First-principles data

r2SCAN+rVV10 gives a neutral O vacancy (4-fold site) in CsFeMo2O8 in P-3 (36-atom cell, from the pure elements) (remark: not the ground state; doubtful: the cell isn't fully relaxed) a formation energy E_f of 4.5 eV.

HSE06 hybrid DFT gives a neutral V_{Te} center in GeTe4Zn2 in I-42m, No. 121 (35-atom cell) a computed max. energy gap near EF of 1.273 eV and a computed HOMO-LUMO gap of 1.273 eV.

When undoped TlBr (CsCl type, Pm-3m) is measured, the band gap is 2.68 eV (indirect). HSE06 hybrid DFT predicts that a neutral V_{Tl} center in thallium bromide TlBr in Cmcm, No. 63 (24-atom cell) has a computed max. energy gap near EF of 2.793 eV and a computed HOMO-LUMO gap of 0.000 eV.

HSE06 hybrid DFT gives Hg substituting for Zn in Cd3ZnSe4 in Pmm2 (1 in 4) a computed max. energy gap near EF of 1.458 eV and a computed HOMO-LUMO gap of 1.458 eV.